Formula, Case, Method, Remark, Result
the aqueous cleavage of the Si-O bond of SiF3-OSn(OH)3 (a cluster model of a silicate of Sn) by HF2⁻, "3 further explicit waters, etchant at 1 mol/L, associative path", ωB97M-V/C-PCM//B3LYP-D4, "this method missed its lab check; another path, with a much lower barrier, may be taken instead; the metal has fewer neighbors than in many solids, so may react far more easily than its film; the metal may hold too few waters; forms with a further bridge, which can be much lower, were left out", Gibbs free energy barrier at 25 °C (largest rise from the reactants or any preceding minimum) 28.4 kJ mol⁻¹; common logarithm of the transition-state theory (TST) rate per bond per second in 1 molar etchant at 25 °C 7.8
oxidation of the Si-Si bond in the Si(OH)3-Si(GeH3)3 cluster (a model for SiGe) by CH3C(O)OOH in aqueous medium, "reactants plus 3 explicit H2O, etchant conc. 1 M, multistep oxidative route", ωB97M-V/C-PCM//B3LYP-D4, this method missed its lab check, Gibbs free energy barrier at 25 °C (largest rise from the reactants or any preceding minimum) 87.2 kJ mol⁻¹; common logarithm of the transition-state theory (TST) rate per bond per second in 1 molar etchant at 25 °C -2.5
"aqueous Ge(OH)3-OSiH3 + H3PO4 reaction (Ge–O cleavage, SiGe oxide cluster model)", "1 extra explicit H2O, etchant concentration 1 mol/L, stepwise via adduct", PBE0-D3(BJ)/SMD//B3LYP-D4, this method missed its lab check, Gibbs free energy barrier at 25 °C (largest rise from the reactants or any preceding minimum) 37.7 kJ mol⁻¹; common logarithm of the transition-state theory (TST) rate per bond per second in 1 molar etchant at 25 °C 6.2
the aqueous cleavage of the Si-O bond of SiF3-OSiH3 (a cluster model of SiO2) by H2O2 (keeping its O-O bond), "3 further explicit waters, etchant at 1 mol/L, associative path", ωB97M-V/C-PCM//B3LYP-D4, this method missed its lab check, Gibbs free energy barrier at 25 °C (largest rise from the reactants or any preceding minimum) 65.7 kJ mol⁻¹; common logarithm of the transition-state theory (TST) rate per bond per second in 1 molar etchant at 25 °C 1.3
HF-induced gallium–oxygen bond cleavage in [Ga(OH)3–OSi(OH)3]⁻ (a molecular model of gallium silicate) in aqueous medium, "3 additional explicit water molecules, 1 M etchant, alternative to the lowest pathway found, incoming group binds to the metal first", ωB97M-V/C-PCM//B3LYP-D4, "this method missed its lab check; the metal has fewer neighbors than in many solids, so may react far more easily than its film; the metal may hold too few waters; ωB97M-V's barriers on metals are below measured ones; forms with a further bridge, which can be much lower, were left out", Gibbs free energy barrier at 25 °C (largest rise from the reactants or any preceding minimum) 58.2 kJ mol⁻¹
the aqueous cleavage of the Y-O bond of YCl2(H2O)-OY(OH)2(H2O) (a cluster model of Y2O3) by water, "3 further explicit waters, in pure water, hydrolysis", LC-ωPBE-D3(BJ)/SMD//B3LYP-D4, "this method missed its lab check; the metal has fewer neighbors than in many solids, so may react far more easily than its film; the metal may hold too few waters; ωB97M-V's barriers on metals are below measured ones; forms with a further bridge, which can be much lower, were left out", Gibbs free energy barrier at 25 °C (largest rise from the reactants or any preceding minimum) 53.3 kJ mol⁻¹; lg(k/s⁻¹) per bond from Eyring theory in pure H2O at 25 °C 3.5
"TaO(OH)2–OTaO(OH)2 + H2O (aqueous Ta–O cleavage assisted by NH3, Ta2O5 cluster model)", "with 3 extra water molecules treated explicitly, 1 mol L⁻¹ etchant, via hydrolysis", r2SCAN-D4/SMD//B3LYP-D4, "this method missed its lab check; rough, as its top isn't a saddle; the metal has fewer neighbors than in many solids, so may react far more easily than its film; the metal may hold too few waters; ωB97M-V's barriers on metals are below measured ones; forms with a further bridge, which can be much lower, were left out", Gibbs free energy barrier at 25 °C (largest rise from the reactants or any preceding minimum) 61.5 kJ mol⁻¹; common logarithm of the transition-state theory (TST) rate per bond per second in 1 molar etchant at 25 °C 2.0
the aqueous cleavage of the Sc-N bond of ScF2(H2O)-NHSc(OH)2(H2O) (a cluster model of ScN) by acid hydrolysis with H3O⁺, "3 further explicit waters, etchant at 1 mol/L, hydrolysis", LC-ωPBE-D3(BJ)/SMD//B3LYP-D4, "this method missed its lab check; the metal has fewer neighbors than in many solids, so may react far more easily than its film; the metal may hold too few waters; ωB97M-V's barriers on metals are below measured ones; forms with a further bridge, which can be much lower, were left out", Gibbs free energy barrier at 25 °C (largest rise from the reactants or any preceding minimum) 56.7 kJ mol⁻¹; common logarithm of the transition-state theory (TST) rate per bond per second in 1 molar etchant at 25 °C 2.9
aqueous-phase scission of the Si-O linkage by F⁻ in the Si(CH3)2(OH)-OSi(OH)3 cluster representing a low-κ organosilicate dielectric, "associative attack at 1 molar etchant, with 3 more water molecules included explicitly", ωB97M-V/SMD//B3LYP-D4, this method missed its lab check, Gibbs free energy barrier at 25 °C (largest rise from the reactants or any preceding minimum) 70.0 kJ mol⁻¹; common logarithm of the transition-state theory (TST) rate per bond per second in 1 molar etchant at 25 °C 0.5; Eyring log(k2/M⁻¹ s⁻¹) per bond at 25 °C and infinite dilution 0.5
aqueous cleavage of the Si-O bond of Si(CH=CH2)(CH3)2-OSiH3 (a cluster model of a silylated oxide or low-k film) by HF, "associative attack at 1 molar etchant, with 3 more water molecules included explicitly", ωB97M-V/SMD//B3LYP-D4, this method missed its lab check, Gibbs free energy barrier at 25 °C (largest rise from the reactants or any preceding minimum) 98.5 kJ mol⁻¹; common logarithm of the transition-state theory (TST) rate per bond per second in 1 molar etchant at 25 °C -4.5; Eyring log(k2/M⁻¹ s⁻¹) per bond at 25 °C and infinite dilution -4.5
Ge-O bond-breaking reaction in aqueous etching of Ge silicate by the F⁻ ion (cluster model GeF3-OSi(OH)3), "associative attack at 1 molar etchant, with 3 more water molecules included explicitly", r2SCAN-D4/SMD//B3LYP-D4, this method missed its lab check, Gibbs free energy barrier at 25 °C (largest rise from the reactants or any preceding minimum) 37.9 kJ mol⁻¹; common logarithm of the transition-state theory (TST) rate per bond per second in 1 molar etchant at 25 °C 6.2
hydrolytic cleavage in water of the silicon–fluorine bond on a halogen-etched silicon surface modeled as a Si(SiH3)3–F cluster, "1 further explicit water, in pure water, an alternative to the lowest path found, associative path", DLPNO-CCSD(T)/CBS//B3LYP-D4 plus ωB97M-V/SMD solvation, this method missed its lab check, Gibbs free energy barrier at 25 °C (largest rise from the reactants or any preceding minimum) 126.8 kJ mol⁻¹
"reaction SiF3-OGa(OH)2(H2O) + H3PO4 (aqueous Si–O cleavage, Ga silicate cluster model)", "associative attack at 1 molar etchant, with 3 more water molecules included explicitly", ωB97M-V/SMD//B3LYP-D4, "this method missed its lab check; the metal has fewer neighbors than in many solids, so may react far more easily than its film; the metal may hold too few waters; forms with a further bridge, which can be much lower, were left out", Gibbs free energy barrier at 25 °C (largest rise from the reactants or any preceding minimum) 41.0 kJ mol⁻¹; common logarithm of the transition-state theory (TST) rate per bond per second in 1 molar etchant at 25 °C 5.6
the aqueous cleavage of the In-N bond of InCl2(H2O)-NHIn(OH)2(H2O) (a cluster model of InN) by HF, "3 further explicit waters, etchant at 1 mol/L, a path on which the metal first binds the new group", PBE0-D3(BJ)/SMD//B3LYP-D4, "this method missed its lab check; the metal has fewer neighbors than in many solids, so may react far more easily than its film; the metal may hold too few waters; ωB97M-V's barriers on metals are below measured ones; forms with a further bridge, which can be much lower, were left out", Gibbs free energy barrier at 25 °C (largest rise from the reactants or any preceding minimum) 60.7 kJ mol⁻¹; common logarithm of the transition-state theory (TST) rate per bond per second in 1 molar etchant at 25 °C 2.2
the aqueous cleavage of the Si-N bond of Si(NH2)3-N(SiH3)2 (a cluster model of silicon nitride) by NH2O⁻, "3 further explicit waters, etchant at 1 mol/L, associative path", r2SCAN-D4/SMD//B3LYP-D4, this method missed its lab check; ωB97M-V's Si-N barriers are far below those from measured etch rates, Gibbs free energy barrier at 25 °C (largest rise from the reactants or any preceding minimum) 54.6 kJ mol⁻¹; common logarithm of the transition-state theory (TST) rate per bond per second in 1 molar etchant at 25 °C 3.2
the aqueous cleavage of the Si-H bond of SiH(GeH3)2-H (a cluster model of SiGe) by NH2O⁻, "3 further explicit waters, etchant at 1 mol/L, an alternative to the lowest path found, associative path", ωB97M-V/SMD//B3LYP-D4, "this method missed its lab check; rough, as a constrained structure stands in for a saddle", Gibbs free energy barrier at 25 °C (largest rise from the reactants or any preceding minimum) 81.7 kJ mol⁻¹